{"formula": "monoclinic ordered Cd0.5Zn0.5S", "sg": "Cm, #8", "case": "Bi_Cd (site 1 of 2), 1-in-8 replacement", "xc": "PBEsol", "total spin magnetic moment of the cell [μB]": 0.926, "maximum spin magnetic moment on a single atom [μB]": 0.226}